La2Ni2Zn intermetallic (Immm), (100)-oriented surface, 8.6 Å film; DFT-PBEsol; surface energy: 1.16 J m⁻²
ordered HfSnS2.5Se1.5 (P3m1), neutral Hf interstitial, 48-atom cell, from the pure elements; HSE06+D3(BJ) (remark: doubtful: it includes the strain energy of another functional's geometry); defect formation energy: -1.07 eV
Nb2TiC3 (C2/m), N substituting for C (site 1 of 2), 1 in 18; DFT (r2SCAN); density of electronic states g(E) within roughly 0.4 eV on either side of the Fermi level: 0.315 states/eV per atom
PdAuNiSn2 intermetallic (P3m1), Bi on the Sn site (next to 3 Ni and 3 Pd), 1 in 12; PET-MAD-S 1.6 (machine-learned potential); substitution energy E_sub: 0.88 eV
F1 H3 K4 (I4/mmm); hybrid DFT (HSE06); theoretical minimum vertical band gap: 4.847 eV
HfZrAuAg intermetallic (P4mm), (110)-oriented surface, 9.8 Å film; hybrid DFT (HSE06); theoretical E_gap: 0.00 eV
ordered Cd0.75Zn0.25S0.25Se0.75 (Pm), neutral S-on-Se antisite defect (site 3 of 3), 32-atom cell, from the pure elements; hybrid DFT (HSE06); defect formation energy: -0.11 eV
La6 P2 S3 Si1 (C2/m), neutral vacancy on the La sublattice (next to 2 P, 3 S and 1 Si), 36-atom cell, from the pure elements; DFT-PBEsol (remark: doubtful: it relaxed to a cell whose proportions differ from the given one's by over 8%); defect formation energy: 4.57 eV
Zr3IrNi2Zn3 intermetallic (P-62m), Mn on the Ni site, 1 in 6; DFT-PBEsol; substitution energy E_sub: 1.18 eV
potassium strontium chromium oxide K2SrCr2O8 (R-3m), neutral vacancy on the Sr sublattice, 52-atom cell; hybrid DFT (HSE06); total spin magnetic moment of the cell: 2 Bohr magnetons; maximum spin magnetic moment on a single atom: 0.176 Bohr magnetons
Ba3 O5 Si1 (P-43m); DD-r2SCANH; theoretical widest DOS gap near the Fermi level EF: 5.741 eV; theoretical gap between the highest occupied and lowest unoccupied levels: 5.741 eV
indium gallium aluminum phosphide In2Ga3Al2P7 (R3m); DFT-PBEsol; elastic stiffness coefficient c13: 41.83 GPa; elastic stiffness coefficient c33: 157.6 GPa; elastic stiffness coefficient c44: 37.69 GPa; isotropic Poisson ratio (VRH): 0.269; theoretical Vickers hardness (Hv, empirical model): 6.494 GPa